Simulation summary

compound, system, functional, remark, result
Al_4 on one layer of hexagonal BN (h-BN), energetically preferred 3D or upright adsorption geometry, r²SCAN+rVV10, -, "shortest intracluster Al–Al distance 2.50 angstrom; nearest-neighbor distance to a surface N atom 2.17 angstrom; Σq_Bader over the cluster atoms 0.18 e; net spin magnetisation of the cluster by Hirshfeld partitioning 0.0 μ_B; E_adh, frozen free-cluster reference (positive = bound) 0.53 eV"
"Al_5 supported on CH3-passivated Si(111), every top-layer Si atom capped by a single CH3", energetically preferred 3D or upright adsorption geometry, r²SCAN+rVV10, -, "shortest intracluster Al–Al distance 2.47 angstrom; nearest-neighbor distance to a surface H atom 3.05 angstrom; net spin magnetisation of the cluster by Hirshfeld partitioning 0.9 μ_B; E_adh, frozen free-cluster reference (positive = bound) 0.53 eV"
"Al_5/α-cristobalite SiO2(101), F coverage 4.9 per nm²", energetically preferred 3D or upright adsorption geometry, r²SCAN+rVV10, -, "shortest intracluster Al–Al distance 2.46 angstrom; nearest-neighbor distance to a surface F atom 3.26 angstrom; net spin magnetisation of the cluster by Hirshfeld partitioning 1.0 μ_B; E_adh, frozen free-cluster reference (positive = bound) 0.40 eV"
a 2-atom Al cluster on monolayer MoS2, lowest flat-lying form, r²SCAN+rVV10, -, "shortest intracluster Al–Al distance 2.74 angstrom; nearest-neighbor distance to a surface S atom 2.45 angstrom; Σq_Bader over the cluster atoms 1.71 e; net spin magnetisation of the cluster by Hirshfeld partitioning 0.0 μ_B; E_adh, frozen free-cluster reference (positive = bound) 1.79 eV"
Al_5 cluster adsorbed on Cu(100), energetically preferred 3D or upright adsorption geometry, r²SCAN+rVV10, -, "shortest intracluster Al–Al distance 2.63 angstrom; nearest-neighbor distance to a surface Cu atom 2.40 angstrom; Σq_Bader over the cluster atoms 3.46 e; net spin magnetisation of the cluster by Hirshfeld partitioning 0.0 μ_B; E_adh, frozen free-cluster reference (positive = bound) 10.69 eV"
Al_6 cluster adsorbed on Ru(0001), most stable of the structures adsorbed flat, r²SCAN+rVV10, -, "shortest intracluster Al–Al distance 2.71 angstrom; nearest-neighbor distance to a surface Ru atom 2.52 angstrom; Σq_Bader over the cluster atoms 6.26 e; net spin magnetisation of the cluster by Hirshfeld partitioning 0.0 μ_B; E_adh, frozen free-cluster reference (positive = bound) 17.63 eV"
Al_6 cluster adsorbed on Ta(110), energetically preferred 3D or upright adsorption geometry, r²SCAN+rVV10, -, "shortest intracluster Al–Al distance 2.60 angstrom; nearest-neighbor distance to a surface Ta atom 2.67 angstrom; net spin magnetisation of the cluster by Hirshfeld partitioning 0.0 μ_B; E_adh, frozen free-cluster reference (positive = bound) 14.15 eV"
Al_4 cluster adsorbed on Mo(110), most stable of the structures adsorbed flat, r²SCAN+rVV10, -, "shortest intracluster Al–Al distance 2.70 angstrom; nearest-neighbor distance to a surface Mo atom 2.61 angstrom; Σq_Bader over the cluster atoms 1.68 e; net spin magnetisation of the cluster by Hirshfeld partitioning 0.0 μ_B; E_adh, frozen free-cluster reference (positive = bound) 11.81 eV"
Al_6 cluster adsorbed on W(110), most stable of the structures adsorbed flat, r²SCAN+rVV10, -, "shortest intracluster Al–Al distance 2.69 angstrom; nearest-neighbor distance to a surface W atom 2.62 angstrom; Σq_Bader over the cluster atoms 3.66 e; net spin magnetisation of the cluster by Hirshfeld partitioning 0.0 μ_B; E_adh, frozen free-cluster reference (positive = bound) 16.94 eV"
a 3-atom Al cluster on bare β-Mo2N(001), lowest flat-lying form, GGA-PBEsol, -, "shortest intracluster Al–Al distance 2.89 angstrom; nearest-neighbor distance to a surface N atom 1.93 angstrom; Σq_Bader over the cluster atoms 1.81 e; net spin magnetisation of the cluster by Hirshfeld partitioning 0.0 μ_B; E_adh, frozen free-cluster reference (positive = bound) 9.20 eV"
a 6-atom Al cluster on bare GaN(10-10), lowest heaped or upright form, r²SCAN+rVV10, -, "shortest intracluster Al–Al distance 2.45 angstrom; nearest-neighbor distance to a surface N atom 1.92 angstrom; net spin magnetisation of the cluster by Hirshfeld partitioning 0.0 μ_B; E_adh, frozen free-cluster reference (positive = bound) 12.31 eV"
4-atom aluminum nucleus on the clean GaAs(110) surface, most stable of the structures adsorbed flat, r²SCAN+rVV10, the flat form isn't level, "shortest intracluster Al–Al distance 2.55 angstrom; nearest-neighbor distance to a surface As atom 2.51 angstrom; Σq_Bader over the cluster atoms 2.96 e; net spin magnetisation of the cluster by Hirshfeld partitioning 0.0 μ_B; E_adh, frozen free-cluster reference (positive = bound) 6.47 eV"